Calculated properties

When LiTiO₂ (I4₁/amd) is calculated with r2SCAN meta-GGA, the V/N is 8.6 Å^3/atom.
When neutral Pt_{Fe} (site 3 of 6) in Fe₉CoPt₂ (P2/m) (supercell of 24 atoms) is calculated with r2SCAN meta-GGA (remark: doubtful: a label or description may not fit the structure that was computed), the average outward movement of the atoms coordinating the defect site is 0.033 angstrom.
When SnSi₅ (Imm2) is calculated with DFT (PBEsol), the lowest optical phonon frequency at Γ (imaginary shown as negative) is 83.97 cm^-1.
When the (010) surface of WMoSi4 (Cmmm) (7.8 Å film) is calculated with DFT (PBEsol), the mean nearest-neighbour distance is 2.525 angstrom, the film thickness t from the outermost nuclear positions is 6.309 angstrom and the minimum atomic pair distance r_min is 2.508 angstrom.
When Nb substituting for W (next to 6 Te) in WSeTe (P-6m2) (under -0.5% of biaxial strain in the (0001) plane, 1 in 8) is calculated with rVV10 (remark: doubtful: it includes the strain energy of another functional's geometry), the substitution energy is -1.02 eV.
We ran HSE06@PBE on the (100) surface of GeSe2 (Fdd2) (12.7 Å film) and found that its CBM depth below vacuum is 4.07 eV.
We ran HSE06@PBE on a 2D slab of BiSbTe₃ (P2₁/m) (number of layers: 2) and found that its CBM depth below vacuum is 4.16 eV.
We ran HSEsol on P_{Se} (site 2 of 3) in Tl₂Ga₂SSe₃ (P3m1) (16.7% P doping) (remark: doubtful) and found that its cell spin magnetic moment is 0.125 μ_B and its maximum spin magnetic moment on a single atom is 0.042 μ_B.
When neutral v_{Al} (site 2 of 3) in TiTaAl₆ (Cmmm) (+1.5% biaxial strain in the (001) plane ({110} in the parent tetragonal cell), 32-atom supercell, referenced to the pure elements) is calculated with PET-OMAD-S (machine-learned potential), the E_form is 2.29 eV.
We ran HSEsol on CdHgSSe (R3m) and found that its calculated direct band gap is 0.673 eV.
When the (112̄0) GaAlSb₂ surface (R3m) (film thickness 8.6 Å) is calculated with DFT (PBE) (remark: doubtful: it includes the strain energy of another functional's geometry), the surface energy γ is 0.48 J m⁻².
When filled skutterudite SrFe₄Sb₁₂ is calculated with AM05, the maximum spin magnetic moment on a single atom is 0.584 μ_B.
We ran DFT (PBEsol) on Ge_{N} (site 1 of 3) in In₂Al₂N₃P (Pmm2) (8.33% Ge doping) and found that its density of states N(E) averaged over approximately EF ± 0.4 eV is 0.117 states/eV per atom.
We ran DFT (PBEsol) on the (001) rutile GeO₂ surface (P4₂/mnm) (film thickness 7.3 Å) and found that its ionisation energy is 6.90 eV.
We ran PBEsol+D3(BJ) on the (100) SnSiO₄ surface (P4̄2₁m) (film thickness 8.9 Å) and found that its ionisation energy is 7.43 eV.
We ran DFT (PBEsol) on neutral v_{In} (site 1 of 3) in In₇PAs₆ (R3) (vs. pure elements, 28 atoms/cell) and found that its E_form is 3.55 eV.